Relaxed structures from a DFT study of these cases:
- a 2-atom Sn cluster on bare NiAl(110)
- a single Sn adatom on bare NiAl(110)
- a 3-atom Sn cluster on bare NiAl(110)
- a 4-atom Sn cluster on bare NiAl(110)

They can include metastable forms and reference structures, such as a clean host or a free molecule. Learned potentials proposed many of the starting structures, and made any amorphous part.

A slab (Al32Ni32Sn4), relaxed in r2SCAN+rVV10 with the first 32 atoms held:
68
Lattice="11.4299 0 0 -5.7149 8.0822 0 0 0 24.6" pbc="T T F"
Al 1.429 0 2
Al 4.286 0 2
Al 7.144 0 2
Al 10.001 0 2
Ni 0 2.021 2
Ni 2.858 2.021 2
Ni 5.715 2.021 2
Ni 8.572 2.021 2
Al -1.429 4.041 2
Al 1.429 4.041 2
Al 4.286 4.041 2
Al 7.144 4.041 2
Ni -2.858 6.062 2
Ni 0 6.062 2
Ni 2.858 6.062 2
Ni 5.715 6.062 2
Ni 0 0 4.021
Ni 2.858 0 4.021
Ni 5.715 0 4.021
Ni 8.572 0 4.021
Al -1.429 2.021 4.021
Al 1.429 2.021 4.021
Al 4.286 2.021 4.021
Al 7.144 2.021 4.021
Ni -2.858 4.041 4.021
Ni 0 4.041 4.021
Ni 2.858 4.041 4.021
Ni 5.715 4.041 4.021
Al -4.286 6.062 4.021
Al -1.429 6.062 4.021
Al 1.429 6.062 4.021
Al 4.286 6.062 4.021
Al 1.431 0 6.035
Al 4.288 0.004 6.039
Al 7.143 0.004 6.039
Al 9.998 0 6.034
Ni 0 2.023 6.042
Ni 2.858 2.021 6.034
Ni 5.715 2.018 6.042
Ni 8.572 2.021 6.033
Al -1.428 4.038 6.039
Al 1.428 4.038 6.039
Al 4.284 4.042 6.035
Al 7.146 4.042 6.035
Ni -2.872 6.062 6.012
Ni 0 6.062 5.988
Ni 2.872 6.061 6.012
Ni 5.715 6.062 6.034
Ni 5.716 4.07 7.939
Ni 5.714 8.054 7.939
Ni 2.86 0.03 7.989
Ni 8.571 0.03 7.989
Ni 5.715 0.069 8.012
Ni 0 3.973 8.012
Ni 2.856 4.012 7.989
Ni 8.573 4.012 7.989
Al -1.411 6.061 7.992
Al 1.411 6.063 7.992
Al -4.259 6.062 8.13
Al 4.259 6.062 8.13
Al 1.429 1.98 8.151
Al 10.001 1.98 8.15
Al 4.286 2.062 8.151
Al 7.144 2.061 8.15
Sn -1.574 4.369 10.242
Sn 1.572 4.373 10.242
Sn -1.572 7.751 10.242
Sn 1.574 7.755 10.242

A slab (Al32Ni32Sn4), relaxed in r2SCAN+rVV10 with the first 32 atoms held:
68
Lattice="11.4299 0 0 -5.7149 8.0822 0 0 0 24.6" pbc="T T F"
Al 1.429 0 2
Al 4.286 0 2
Al 7.144 0 2
Al 10.001 0 2
Ni 0 2.021 2
Ni 2.858 2.021 2
Ni 5.715 2.021 2
Ni 8.572 2.021 2
Al -1.429 4.041 2
Al 1.429 4.041 2
Al 4.286 4.041 2
Al 7.144 4.041 2
Ni -2.858 6.062 2
Ni 0 6.062 2
Ni 2.858 6.062 2
Ni 5.715 6.062 2
Ni 0 0 4.021
Ni 2.858 0 4.021
Ni 5.715 0 4.021
Ni 8.572 0 4.021
Al -1.429 2.021 4.021
Al 1.429 2.021 4.021
Al 4.286 2.021 4.021
Al 7.144 2.021 4.021
Ni -2.858 4.041 4.021
Ni 0 4.041 4.021
Ni 2.858 4.041 4.021
Ni 5.715 4.041 4.021
Al -4.286 6.062 4.021
Al -1.429 6.062 4.021
Al 1.429 6.062 4.021
Al 4.286 6.062 4.021
Al 1.426 0.002 6.036
Al 4.29 0.002 6.035
Ni 0.014 2.022 6.011
Ni 2.858 2.022 6.036
Ni 5.702 2.022 6.01
Ni 8.571 2.02 5.987
Al -1.431 4.045 6.039
Al 1.425 4.041 6.036
Al 4.29 4.042 6.036
Al 7.146 4.046 6.039
Ni -2.856 6.062 6.042
Ni -0.001 6.062 6.032
Ni 2.856 6.063 6.041
Ni 5.716 6.063 6.031
Al 1.43 8.079 6.04
Al 4.284 8.079 6.039
Ni 2.859 0.031 7.939
Ni 2.857 4.013 7.939
Al 7.162 2.023 7.994
Al 9.983 2.02 7.992
Ni -2.857 4.113 8.016
Ni -0.006 4.074 7.99
Ni 5.718 4.074 7.988
Ni 2.856 8.014 8.016
Ni 0.003 8.053 7.99
Ni 5.712 8.054 7.988
Al 1.399 2.022 8.128
Al 4.317 2.023 8.128
Al 1.429 6.022 8.152
Al 4.286 6.022 8.151
Al -4.286 6.105 8.152
Al -1.429 6.105 8.153
Sn 6.996 0.331 10.244
Sn 10.146 0.332 10.242
Sn -1.285 3.711 10.244
Sn 6.995 3.717 10.243

A slab (Al32Ni32Sn4), relaxed in r2SCAN+rVV10 with the first 32 atoms held:
68
Lattice="11.4299 0 0 -5.7149 8.0822 0 0 0 24.6" pbc="T T F"
Al 1.429 0 2
Al 4.286 0 2
Al 7.144 0 2
Al 10.001 0 2
Ni 0 2.021 2
Ni 2.858 2.021 2
Ni 5.715 2.021 2
Ni 8.572 2.021 2
Al -1.429 4.041 2
Al 1.429 4.041 2
Al 4.286 4.041 2
Al 7.144 4.041 2
Ni -2.858 6.062 2
Ni 0 6.062 2
Ni 2.858 6.062 2
Ni 5.715 6.062 2
Ni 0 0 4.021
Ni 2.858 0 4.021
Ni 5.715 0 4.021
Ni 8.572 0 4.021
Al -1.429 2.021 4.021
Al 1.429 2.021 4.021
Al 4.286 2.021 4.021
Al 7.144 2.021 4.021
Ni -2.858 4.041 4.021
Ni 0 4.041 4.021
Ni 2.858 4.041 4.021
Ni 5.715 4.041 4.021
Al -4.286 6.062 4.021
Al -1.429 6.062 4.021
Al 1.429 6.062 4.021
Al 4.286 6.062 4.021
Al 1.429 0.011 6.028
Al 4.286 0.01 6.029
Al 7.144 0.011 6.029
Al 10.001 0.012 6.029
Ni 0 2.031 6.012
Ni 2.85 2.028 6.027
Ni 5.715 2.043 6.033
Ni 8.579 2.027 6.027
Al -1.428 4.053 6.034
Al 1.428 4.053 6.035
Al 4.284 4.05 6.046
Al 7.145 4.05 6.046
Ni -2.866 6.058 6.043
Ni 0 6.099 6.039
Ni 2.867 6.059 6.045
Ni 5.714 6.071 6.029
Ni 0.002 0.049 7.944
Ni 2.84 0.007 7.94
Ni 8.588 0.009 7.938
Ni -0.002 4.045 7.936
Al 4.274 2.01 8.048
Al 7.157 2.012 8.045
Ni -2.819 4.074 8.008
Ni 2.82 4.07 8.01
Ni 5.714 4.134 8.002
Ni -0.001 8.04 8.003
Al -1.422 2.034 8.131
Al 1.422 2.035 8.132
Al -4.299 6.139 8.14
Al -1.425 6.057 8.116
Al 1.426 6.056 8.115
Al 4.298 6.141 8.14
Sn 4.082 3.925 10.174
Sn 7.346 3.924 10.172
Sn 5.729 0.801 10.33
Sn 5.713 2.923 12.353

A slab (Al32Ni32Sn4), relaxed in RPBE with the first 32 atoms held:
68
Lattice="11.4299 0 0 -5.7149 8.0822 0 0 0 24.6" pbc="T T F"
Al 1.429 0 2
Al 4.286 0 2
Al 7.144 0 2
Al 10.001 0 2
Ni 0 2.021 2
Ni 2.858 2.021 2
Ni 5.715 2.021 2
Ni 8.572 2.021 2
Al -1.429 4.041 2
Al 1.429 4.041 2
Al 4.286 4.041 2
Al 7.144 4.041 2
Ni -2.858 6.062 2
Ni 0 6.062 2
Ni 2.858 6.062 2
Ni 5.715 6.062 2
Ni 0 0 4.021
Ni 2.858 0 4.021
Ni 5.715 0 4.021
Ni 8.572 0 4.021
Al -1.429 2.021 4.021
Al 1.429 2.021 4.021
Al 4.286 2.021 4.021
Al 7.144 2.021 4.021
Ni -2.858 4.041 4.021
Ni 0 4.041 4.021
Ni 2.858 4.041 4.021
Ni 5.715 4.041 4.021
Al -4.286 6.062 4.021
Al -1.429 6.062 4.021
Al 1.429 6.062 4.021
Al 4.286 6.062 4.021
Al 1.426 0.001 6.112
Al 4.289 0.001 6.112
Ni 0.011 2.021 6.079
Ni 2.858 2.022 6.098
Ni 5.705 2.021 6.079
Ni 8.572 2.021 6.06
Al -1.432 4.045 6.121
Al 1.426 4.041 6.113
Al 4.289 4.042 6.112
Al 7.147 4.045 6.121
Ni -2.857 6.06 6.111
Ni 0 6.062 6.099
Ni 2.857 6.065 6.111
Ni 5.715 6.063 6.099
Al 1.432 8.079 6.122
Al 4.283 8.079 6.121
Ni 2.858 0.032 8.088
Ni 2.857 4.011 8.088
Ni -0.002 4.07 8.14
Ni 5.716 4.07 8.138
Ni 0 8.056 8.139
Ni 5.715 8.056 8.138
Al 7.162 2.022 8.152
Al 9.983 2.021 8.151
Ni -2.857 4.11 8.18
Ni 2.857 8.015 8.18
Al 1.4 2.022 8.28
Al 4.316 2.022 8.28
Al 1.429 6.022 8.304
Al 4.286 6.022 8.303
Al -4.286 6.104 8.303
Al -1.429 6.104 8.304
Sn 6.966 0.315 10.472
Sn 10.18 0.312 10.471
Sn -1.252 3.726 10.472
Sn 6.963 3.732 10.471

A slab (Al32Ni32Sn4), relaxed in RPBE with the first 32 atoms held:
68
Lattice="11.4299 0 0 -5.7149 8.0822 0 0 0 24.6" pbc="T T F"
Al 1.429 0 2
Al 4.286 0 2
Al 7.144 0 2
Al 10.001 0 2
Ni 0 2.021 2
Ni 2.858 2.021 2
Ni 5.715 2.021 2
Ni 8.572 2.021 2
Al -1.429 4.041 2
Al 1.429 4.041 2
Al 4.286 4.041 2
Al 7.144 4.041 2
Ni -2.858 6.062 2
Ni 0 6.062 2
Ni 2.858 6.062 2
Ni 5.715 6.062 2
Ni 0 0 4.021
Ni 2.858 0 4.021
Ni 5.715 0 4.021
Ni 8.572 0 4.021
Al -1.429 2.021 4.021
Al 1.429 2.021 4.021
Al 4.286 2.021 4.021
Al 7.144 2.021 4.021
Ni -2.858 4.041 4.021
Ni 0 4.041 4.021
Ni 2.858 4.041 4.021
Ni 5.715 4.041 4.021
Al -4.286 6.062 4.021
Al -1.429 6.062 4.021
Al 1.429 6.062 4.021
Al 4.286 6.062 4.021
Al 1.43 0.014 6.107
Al 4.286 0.014 6.106
Al 7.144 0.014 6.106
Al 10 0.014 6.108
Ni 0 2.033 6.073
Ni 2.853 2.032 6.092
Ni 5.715 2.046 6.106
Ni 8.577 2.032 6.092
Al -1.428 4.057 6.111
Al 1.428 4.057 6.111
Al 4.287 4.053 6.125
Al 7.143 4.053 6.124
Ni -2.867 6.061 6.106
Ni 0 6.099 6.102
Ni 2.868 6.061 6.107
Ni 5.715 6.074 6.094
Ni 2.845 0.014 8.087
Ni 8.584 0.014 8.087
Ni 0.001 0.054 8.094
Ni 0 4.049 8.08
Al 4.277 2.02 8.196
Al 7.154 2.021 8.194
Ni -2.824 4.075 8.158
Ni 2.825 4.074 8.159
Ni 5.715 4.13 8.163
Ni -0.001 8.054 8.151
Al -1.425 2.038 8.277
Al 1.425 2.038 8.277
Al -4.296 6.142 8.284
Al -1.425 6.064 8.256
Al 1.426 6.064 8.256
Al 4.297 6.142 8.284
Sn 4.036 3.947 10.417
Sn 7.395 3.945 10.416
Sn 5.722 0.753 10.56
Sn 5.715 2.917 12.622
